Calculated properties

crystal; case; functional; remark; Cu 2p3/2 binding energy (referenced to the Fermi level, calibrated to one measured line) [eV]; ΔBE(Cu 2p3/2) vs. the substrate peak [eV]; initial-state contribution to the Cu 2p3/2 core-level shift relative to the substrate peak [eV]; final-state (screening) contribution to the Cu 2p3/2 binding energy shift from the substrate line [eV]
bare Cu(111); "surface Cu atom (bonded to 9 Cu, and to C of the adsorbate; 0.1 Å above the adsorbate-free surface's top heavy atom; one of 3 alike) beside the adsorbed product of the step Me* → CH2* + H* (earlier: Me is adsorbed alone), coverage 1.14 per nm²"; r²SCAN ΔSCF on r²SCAN+rVV10 geometries; the product may have lower forms; 932.72; -0.09; 0.06; -0.15